{"compound": "splitting of chemisorbed CH₂C(C)CH₂ into adsorbed CH₂C(C)CH and a hydrogen adatom on Si-terminated MoSi₂(112) with the tetragonal structure", "method": "rev-vdW-DF2", "remark": "this method missed its lab check; the surface itself rearranges", "barrier height from the adsorbed reactant to the transition state [eV]": 1.18}
{"compound": "dissociation of adsorbed CH₃NCH into adsorbed CH₃N and CH on the Al-terminated Al₃Ta(110) surface", "method": "optB88-vdW//rev-vdW-DF2", "remark": "the same calculation in rev-vdW-DF2 missed its lab check", "barrier height from the adsorbed reactant to the transition state [eV]": 0.98}
{"compound": "the reaction Ru(C2H5)Cp(CO)2* → Ru(C2H4)Cp(CO)2* + H* on Ru(0001) precovered with 3.8 NH per nm²", "system": "1.59 nm² cell", "method": "RPBE//rev-vdW-DF2", "remark": "the reactant is unbound in this method, so this means little", "barrier height from the adsorbed reactant to the transition state [eV]": 1.08}
{"compound": "the reaction SiH2OCH(CH2N(CH3)2)(CH3)* → dmap* + SiH2* on Ni/Si-terminated NiSi(010) (axes b < a < c)", "system": "dmap: 1-dimethylamino-2-propoxide", "method": "r²SCAN+rVV10//rev-vdW-DF2", "remark": "the same calculation in rev-vdW-DF2 missed its lab check", "barrier height from the adsorbed reactant to the transition state [eV]": 0.06}
{"compound": "ligand detachment step Al(N(CH₃)₂)(a) → Al(a) + N(CH₃)₂(a) on the Mo(321) slab", "method": "RPBE//rev-vdW-DF2", "barrier height from the adsorbed reactant to the transition state [eV]": 0.49}
{"compound": "splitting of chemisorbed SiH₃Cl into adsorbed SiH₂Cl and a hydrogen adatom on Si-terminated NbSi₂(10-12)", "method": "r²SCAN+rVV10//rev-vdW-DF2", "remark": "the same calculation in rev-vdW-DF2 missed its lab check", "barrier height from the adsorbed reactant to the transition state [eV]": 0.03, "ETS relative to the gas-phase reactant [eV]": -1.01}
{"compound": "RuCl₂(CO)₃_ads → RuCl₂(CO)₂_ads + CO_ads step on the Ru/Si-terminated surface of CsCl-type RuSi(110)", "method": "RPBE//rev-vdW-DF2", "barrier height from the adsorbed reactant to the transition state [eV]": 0.35, "ETS relative to the gas-phase reactant [eV]": -0.83}
{"compound": "splitting of chemisorbed SiCl₃OH into adsorbed SiCl₂OH and a chlorine adatom on Si-terminated WSi₂(112) with the tetragonal structure", "method": "r²SCAN+rVV10//rev-vdW-DF2", "remark": "the same calculation in rev-vdW-DF2 missed its lab check", "barrier height from the adsorbed reactant to the transition state [eV]": 0.74, "ETS relative to the gas-phase reactant [eV]": 0.15}
{"compound": "surface decomposition of CHOH* to COH* + H* on the Al termination of θ-CuAl₂(001)", "method": "optB88-vdW//rev-vdW-DF2", "remark": "the same calculation in rev-vdW-DF2 missed its lab check", "barrier height from the adsorbed reactant to the transition state [eV]": 1.75}
{"compound": "reaction cyclo[CH2CH2CH2CH2CH2CH]* → cyclo[CH2CH2CH2CH2CHCH]* + H* on Al-terminated γ-TiAl(110)", "method": "RPBE//rev-vdW-DF2", "barrier height from the adsorbed reactant to the transition state [eV]": 1.32}
{"compound": "surface reaction Al(Me-amd)Cl₂(ads) → Al(Me-amd)Cl(ads) + Cl(ads) on NiAl(110) with Al/Ni termination", "system": "Me-amd: N,N'-dimethylacetamidinate", "method": "optB88-vdW//rev-vdW-DF2", "remark": "the same calculation in rev-vdW-DF2 missed its lab check; the saddle has no imaginary mode on a rigid slab; close to its periodic image, so may depend on the cell's size; DFT didn't follow the whole path; the top lies below the separated reactants or products", "barrier height from the adsorbed reactant to the transition state [eV]": 0.19, "ETS relative to the gas-phase reactant [eV]": -1.46}
{"compound": "reaction CH3CH2CH2CH3* → CH3CH2CH2CH2* + H* on Si-terminated ZrSi2(021) (axes c < a < b)", "method": "RPBE//rev-vdW-DF2", "remark": "the barrier may be too low, as DFT didn't follow the whole path; the reactant is unbound in this method, so this means little", "barrier height from the adsorbed reactant to the transition state [eV]": 1.63}
{"compound": "decomposition of adsorbed HN(CH₃)₂ to adsorbed N(CH₃)₂ and adsorbed H on the nitrogen-terminated (10-11) face of ε-TaN", "method": "rev-vdW-DF2", "remark": "this method missed its lab check", "barrier height from the adsorbed reactant to the transition state [eV]": 0.82, "ETS relative to the gas-phase reactant [eV]": -1.10}
{"compound": "the reaction SiHI* → SiH* + I* on Si-terminated CoSi2(111)", "method": "r²SCAN+rVV10//rev-vdW-DF2", "remark": "the same calculation in rev-vdW-DF2 missed its lab check", "barrier height from the adsorbed reactant to the transition state [eV]": 0.32}
{"compound": "reaction WH2(Cp)* → WH(Cp)* + H* on W(110)", "method": "RPBE//rev-vdW-DF2", "barrier height from the adsorbed reactant to the transition state [eV]": 0.29}
{"compound": "the reaction SiHCH2CHCH2* → SiCH2CHCH2* + H* on Co/Si-terminated CoSi(100)", "method": "optB88-vdW//rev-vdW-DF2", "remark": "the same calculation in rev-vdW-DF2 missed its lab check", "barrier height from the adsorbed reactant to the transition state [eV]": 0.31}
{"compound": "the reaction CH3CCH* → CH3CC* + H* on Si-terminated C49-TiSi2(021) (axes a < c < b)", "method": "r²SCAN+rVV10//rev-vdW-DF2", "remark": "the same calculation in rev-vdW-DF2 missed its lab check", "barrier height from the adsorbed reactant to the transition state [eV]": 0.57, "ETS relative to the gas-phase reactant [eV]": -1.86}
{"compound": "transfer of the cyclo[C(CH₂)CHCHCHCH] ligand from Ir(cyclo[C(CH₂)CHCHCHCH])(chd)* to the Ir(111) surface, leaving Ir(chd)*", "system": "chd: 1,3-cyclohexadiene", "method": "optB88-vdW//rev-vdW-DF2", "remark": "the same calculation in rev-vdW-DF2 missed its lab check", "barrier height from the adsorbed reactant to the transition state [eV]": 0.33}
{"compound": "SiN* dissociation to N* + Si* over Si-terminated Mo₃Si(110)", "method": "RPBE//rev-vdW-DF2", "barrier height from the adsorbed reactant to the transition state [eV]": 0.79}
{"compound": "scission of surface-bound CH₂C into surface-bound CH₂ and a carbon adatom on Rh(111)", "method": "RPBE//rev-vdW-DF2", "barrier height from the adsorbed reactant to the transition state [eV]": 1.66}
{"compound": "reaction MoCl* → Mo* + Cl* on Mo/N-terminated β-Mo2N(001)", "method": "rev-vdW-DF2", "remark": "this method missed its lab check", "barrier height from the adsorbed reactant to the transition state [eV]": 0.55}
{"compound": "splitting of chemisorbed RuF₂ into adsorbed RuF and a fluorine adatom on Al-terminated RuAl(100)", "method": "rev-vdW-DF2", "remark": "this method missed its lab check; the barrier may be too low, as DFT didn't follow the whole path; an earlier saddle may be higher", "barrier height from the adsorbed reactant to the transition state [eV]": 0.20}
{"compound": "the reaction CHC* → CH* + C* on Si-terminated PtSi(011) (axes b < a < c)", "method": "r²SCAN+rVV10//rev-vdW-DF2", "remark": "the same calculation in rev-vdW-DF2 missed its lab check; the surface itself rearranges; only an estimate, as no saddle converged", "barrier height from the adsorbed reactant to the transition state [eV]": 2.70}
{"compound": "the reaction CH3NH2* → CH2NH2* + H* on Si-terminated TiSi(210) (axes b < c < a)", "method": "RPBE//rev-vdW-DF2", "barrier height from the adsorbed reactant to the transition state [eV]": 1.44, "ETS relative to the gas-phase reactant [eV]": 0.66}
{"compound": "δ-Ni₂Si(100) (axes b < a < c), Ni-terminated: cyclo[C(CH₂CH₃)(SiH₃)CHCHCHCH]* → cyclo[C(CH₂CH₃)(SiH₂)CHCHCHCH]* + H*", "method": "rev-vdW-DF2", "remark": "this method missed its lab check; it probably has a faster way to split", "barrier height from the adsorbed reactant to the transition state [eV]": 0.02, "ETS relative to the gas-phase reactant [eV]": -3.06}
{"compound": "the reaction Al(CH3CH(CH2)CH3)2(Cp)* → Al(CH3CH(CH2)CH3)(Cp)* + CH3CH(CH2)CH3* on Al/Rh-terminated RhAl(110)", "method": "RPBE//rev-vdW-DF2", "barrier height from the adsorbed reactant to the transition state [eV]": 0.34, "ETS relative to the gas-phase reactant [eV]": 0.25}
{"compound": "the reaction CH2CH* → C2H2* + H* on Cu(111)", "method": "RPBE//rev-vdW-DF2", "barrier height from the adsorbed reactant to the transition state [eV]": 0.97}
{"compound": "reaction Al(EtCp)(CH3)* → Al(EtCp)* + CH3* on Al/Co-terminated CoAl(110)", "method": "rev-vdW-DF2", "remark": "this method missed its lab check; a much lower path may exist", "barrier height from the adsorbed reactant to the transition state [eV]": 1.43}
{"compound": "decomposition of adsorbed CH₂C to adsorbed CH₂ and adsorbed atomic carbon on Si-terminated NiSi₂(111)", "method": "RPBE//rev-vdW-DF2", "remark": "the surface itself rearranges; a much lower path may exist", "barrier height from the adsorbed reactant to the transition state [eV]": 2.72}
{"compound": "the reaction AlH2F* → AlHF* + H* on Al-terminated Al3Ti(110)", "method": "optB88-vdW//rev-vdW-DF2", "remark": "the same calculation in rev-vdW-DF2 missed its lab check", "barrier height from the adsorbed reactant to the transition state [eV]": 0.41, "ETS relative to the gas-phase reactant [eV]": -1.38}
{"compound": "Ti(NH₂)F₂* → Ti(NH)F₂* + H* on N/Ti-terminated TiN(100)", "method": "r²SCAN+rVV10//rev-vdW-DF2", "remark": "the same calculation in rev-vdW-DF2 missed its lab check", "barrier height from the adsorbed reactant to the transition state [eV]": 1.06}